Computed values

Q: What does ωB97M-V//ωB97X-D3(BJ) give for the breakup of the free GaCl2(NC4H8)⁻ ion into separated GaCl2 and NC4H8⁻ fragments (ligand: pyrrolidino) (remark: not checked against measurements)?
A: The dissociation energy (T = 0 K) is 3.78 eV.